DFT results

crystal & symmetry & system & theory & remark & result \\
\hline
Sr-doped polar orthorhombic ZrO₂ (Pca2₁) with Sr on 3.12% of cation sites and charge-compensating vacancies on 1.56% of O sites & - & (111) film at -1% biaxial strain, one quasi-random Zr31SrO63 cell & r2SCAN+rVV10 & not checked against measurements & one third of the trace of the static dielectric tensor at fixed strain 24.5; static relative permittivity ε_r along the film normal at constant strain 25.5; ε_∞ (mean) 5.00; κ along the long axis a (static, fixed strain) 21.0; ε_b at fixed strain (static) 25.3; static dielectric constant along the polar c axis at fixed strain 27.2 \\
aqueous-phase gallium–arsenic bond oxidation of Ga(OH)₂(H₂O)-AsH₂ (a model cluster for GaAs) with H₂O₂ as the oxidizing agent and H₃O⁺ present & - & 3 further explicit waters, etchant at 1 mol/L, its parts already together, multistep oxidation & PBE0-D3(BJ)/SMD//B3LYP-D4 & this method missed its lab check; includes the metal's uptake of water; the metal may hold too few waters & Gibbs energy change ΔG for forming the prereaction complex from the separated reactants at 25 °C -42.1 kJ/mol; Gibbs energy of the first transition state relative to the separated reactants (As-O forms, O-O breaks and H transfer, 25 °C) 55.0 kJ/mol; Gibbs energy of the first intermediate relative to the separated reactants (with the bond whole and no new group other than water on the metal after the oxidant has split, 25 °C) -286.6 kJ/mol; Gibbs energy of the second intermediate relative to the separated reactants (with the bond whole and no new group other than water on the metal after the oxidant has split, 25 °C) -319.3 kJ/mol; G(TS3, Ga-As breaking) − ΣG(isolated reactants) at 25 °C -281.4 kJ/mol; Gibbs energy ΔG of the post-reactive complex relative to the reactants at infinite separation (25 °C) -343.3 kJ/mol \\
the reaction Ta(N(CH3)2)5* → Ta(CH3NCH2)(N(CH3)2)4* + H* on Al-terminated Al3Ta(110) & - & - & RPBE//rev-vdW-DF2 & the barrier may be too low, as DFT didn't follow the whole path & apparent activation barrier, referenced to the gas-phase reactant 1.60 eV \\
SiMe4 adsorbed on β-Si3N4(0001) with 6.0 NH2 and 6.0 NH per nm² & - & coverage 0.67 per nm², intact & ωB97M-V//r2SCAN+rVV10 & not checked against measurements & binding energy to the surface (negative if bound) -0.45 eV \\
surface-bound N(CH₃)₂ on the Ni-terminated (100) plane of delta-phase Ni₂Si (unit-cell axes b < a < c) & - & 1.05 nm² cell & r2SCAN+rVV10//rev-vdW-DF2 & not checked against measurements; may be too high, as it was run without spin & adlayer formation energy per adsorbate at 1.0 nm⁻², from CH₄(g), NH₃(g) and H₂(g) 1.09 eV; adlayer formation energy per adsorbate at 1.9 nm⁻², from CH₄(g), NH₃(g) and H₂(g) 1.10 eV; adlayer formation energy per adsorbate at 2.9 nm⁻², from CH₄(g), NH₃(g) and H₂(g) 1.24 eV; adlayer formation energy per adsorbate at 3.8 nm⁻², from CH₄(g), NH₃(g) and H₂(g) 1.36 eV; adlayer formation energy per adsorbate at 4.8 nm⁻², from CH₄(g), NH₃(g) and H₂(g) 1.54 eV \\
adsorbate-free Ir(111) & - & C atom (in C14H17Ru; bonded to H, 2 C and Ru, and to Ir of the surface) of the adsorbed product of the step Ru(EtCp)2 → C14H17Ru* + H* (Ru(EtCp)2 dissociates at a C-H bond of an ethyl's CH3), coverage 0.98 per nm² & r2SCAN ΔSCF on r2SCAN+rVV10 geometries & its lab check passed, but had no case like this; the product may have lower forms & binding energy of the C 1s photoemission line (zero at the Fermi level, calibrated using one measured line) 284.50 eV \\
hydrolytic Ti–N bond scission by H2O in aqueous solution (oxidised titanium nitride surface modelled as a Ti(OH)₃-NHTi(OH)₃ cluster) & - & 3 further explicit waters, in pure water, hydrolysis & r2SCAN-D4/SMD//B3LYP-D4 & this method missed its lab check; the change with temperature is unreliable; the metal has fewer neighbors than in many solids, so may react far more easily than its film; the metal may hold too few waters; ωB97M-V's barriers on metals are below measured ones; forms with a further bridge, which can be much lower, were left out & log10 of the pseudo-first-order Eyring rate constant per bond in s⁻¹ at 80 °C in pure water 10.5; log10 of the pseudo-first-order Eyring rate constant per bond in s⁻¹ at 160 °C in pure water 11.2 \\
θ-Al2O3 & C2/m & N on O's site, in its lowest form at each charge & HSE06 & the supercell may bias an open shell's anisotropy; not checked against measurements & lowest principal value of the force dipole tensor at defect charge q = 0 (positive when it dilates the crystal) 0.6 eV; middle principal value of the elastic dipole tensor P_ij at q = 0 (positive = expands the crystal) 4.0 eV; elastic dipole tensor, max. principal value (q = 0, > 0 for expansion) 4.6 eV \\
AlMe2Cl adsorbed on bare monoclinic ZrO2(-111) & - & coverage 0.75 per nm², intact & rev-vdW-DF2//r2SCAN+rVV10 & not checked against measurements; counts from the monomer, though the vapour can be largely dimers & binding energy to the surface (negative if bound) -2.45 eV \\
initially bare Rh(111), after adsorbing 12.1 H per nm² & - & 0.75 nm² cell & RPBE//r2SCAN+rVV10 & its electronic state is in doubt; r2SCAN+rVV10 missed its lab check on level shifts; r2SCAN+rVV10's magnetism here may be an artefact & work function 5.04 eV; ΔWF vs. unmodified surface 0.06 eV \\
the reaction SiH2Cl* → SiHCl* + H* on Ni/Si-terminated NiSi(010) (axes b < a < c) & - & - & harmonic transition-state theory on RPBE//rev-vdW-DF2 & the barrier may be too low, as DFT didn't follow the whole path & base-10 logarithm of the forward reaction rate constant in s⁻¹ at 200 °C 10.4; base-10 logarithm of the forward reaction rate constant in s⁻¹ at 300 °C 10.9; base-10 logarithm of the forward reaction rate constant in s⁻¹ at 400 °C 11.3; log10 of the reverse rate coefficient in s⁻¹ per surface site at 300 °C, for unit coverages of the reacting species 5.1 \\
Al(N(CH3)2)2(EtCp) adsorbed on Al/Ir-terminated IrAl(110) & - & - & detailed balance with unit sticking on rev-vdW-DF2 & this method missed its lab check on binding energies & desorption rate constant at 200 °C, log10(k/s⁻¹) -16.3; desorption rate constant at 300 °C, log10(k/s⁻¹) -9.7; desorption rate constant at 400 °C, log10(k/s⁻¹) -5.1 \\
EI fragmentation of gaseous Si(NCO) to Si⁺ (Si(NCO) + e⁻ → Si⁺ + NCO + 2e⁻) & - & - & PBE0-D3(BJ)//ωB97X-D3(BJ) & not checked against measurements & thermodynamic threshold (T = 0 K) 12.90 eV \\
TiI_ad → Ti_ad + I_ad on Ti₅Si₃ (0001) (Si/Ti termination) & - & - & RPBE//rev-vdW-DF2 & this method puts whole depositions too far uphill; its magnetic state may differ from rev-vdW-DF2's; the program warned about an electronic state & ΔE_r (each adsorbed species calculated separately) -0.20 eV \\
bare anatase TiO₂(101) surface & - & etch step CF4(g) → CF3 (on 1 O) + F (on 1 Ti) (CF4 breaking its C-F bond), 1.16 nm² cell & transition-state theory on rev-vdW-DF2//r2SCAN+rVV10 & not checked against measurements & lg(r/s⁻¹) per free surface site at 25 °C, starting from the gas at a pressure of 1 Torr -33.0; lg(r/s⁻¹) per free surface site at 250 °C, starting from the gas at a pressure of 1 Torr -17.8; lg(r/s⁻¹) per free surface site at 600 °C, starting from the gas at a pressure of 1 Torr -9.5; log10 k (k in s⁻¹) at 25 °C, starting from the adsorbed state -25.3; log10 k (k in s⁻¹) at 250 °C, starting from the adsorbed state -9.2 \\
short-circuited capacitor of (001)-oriented monoclinic Hf₀.₅Zr₀.₅O₂ (space group P21/c) with (0001)-oriented ruthenium electrodes & - & 8 cation planes thick, ordered alloy, clamped to the polar phase's lattice, twofold axis a along the polar phase's long axis, hcp Ru strained to fit the film, abrupt single-domain model, at the narrower of its two interfaces & r2SCAN+rVV10 & not checked against measurements; the electrode is strained by up to 5.9% & surface density of contacts between the film's Zr and the electrode's Ru 11.4 per nm²; shortest Zr(film)–Ru(electrode) distance 3.02 Å; average contact length d_avg from zirconium in the film to ruthenium in the electrode 3.37 Å \\
gas-phase reaction Ru(PhEt)(chd) → Ru(PhEt) + chd & - & PhEt: ethylbenzene, chd: 1,3-cyclohexadiene & ωB97M-V//PBE0-D3(BJ) & not checked against measurements; unsure, as CCSD(T) disagrees & molar reaction enthalpy at 298 K 336.6 kJ/mol \\
amorphous In-Zn oxide (In:Zn = 1:2) & - & O atom (bonded to 1 In and 3 Zn; 3.42 Å from the defect) at interstitial H (charge -1; as H on metal; nearest metals Zn at 1.6 Å, In at 2.0 Å, Zn at 2.3 Å, Zn at 2.8 Å and In at 3.3 Å) & LAK on r2SCAN geometries & such values missed their lab check; a learned potential made the glass; usually not the lowest form at this charge & NQCC C_Q for ¹⁷O -2.28 MHz \\
reaction Ru(dmbd)(CO)2* → Ru(dmbd)(CO)* + CO* on Ru(10-15) & - & dmbd: 2,3-dimethylbutadiene & rev-vdW-DF2 & this method missed its lab check; a bond is so stretched that an adsorbate may be little more than its pieces; the barrier may be far too high, as the path may not begin at the reactant's lowest pose; the path may not begin at the reactant's pose & activation energy from the adsorbed reactant 0.48 eV \\
cubic Y₂O₃ & - & N in an interstitial position & r²SCAN & this charge state isn't settled & Q_Bader(N), q = +1 -0.26 e \\
SiH₄ on Si(100)(2×1) with a single OH and a single H on each dimer, the OH groups aligned on one side of the row & - & coverage 0.85 per nm², intact & RPA@PBEsol//r2SCAN+rVV10 & not checked against measurements & binding energy to the surface (negative if bound) -0.18 eV \\
InGaZnO₄ (amorphous, quench rate = 270 K/ps) & - & O atom (bonded to 1 In, 1 Ga and 1 Zn; 2.79 Å from the defect) at an O vacancy holding two H (charge +2; as one H on metal and a hydroxyl; the missing O was bonded to 2 In and 2 Zn; nearest metals Zn at 1.7 Å, Zn at 1.9 Å, In at 2.9 Å, In at 3.4 Å and Ga at 3.5 Å) & r²SCAN & such values missed their lab check; a learned potential made the glass; includes a lasting rearrangement of the glass & NQCC C_Q for ¹⁷O 4.78 MHz; asymmetry η_Q of the quadrupole coupling tensor 0.86 \\
gaseous MoO2Cl(OH)⁺ & - & doublet, cation of: chloro(hydroxo)dioxomolybdenum & ωB97X-D3(BJ) & - & lowest integrated spin density of one terminal O on the central Mo (Hirshfeld partitioning) 0.21; highest Hirshfeld spin population of any monatomic O ligand on the central Mo atom 0.90; Hirshfeld spin density on Cl -0.01; spin population (Hirshfeld) of the hydroxido ligand -0.01 \\
α-AlF₃(112̄0) & - & reaction Al(hfac)3* → Al vacancy + Al(hfac)3(g) at a top Al atom (originally bonded to 5 F), 1.39 nm² cell & RPBE//r2SCAN+rVV10 & not checked against measurements; a state may be metastable & energy to desorb the etch product -2.41 eV \\